Calculated properties

According to r2SCAN+rVV10, a single Bi adatom at a close-packed step of Mo(110) (remark: the slab's magnetism may be an artefact) has a shortest distance to an Mo atom at the bottom of the step of 2.90 Å, a Bader atomic charge at the step foot of -0.34 e and an absolute value of the Hirshfeld magnetic moment at the step's foot of 0.00 μ_B.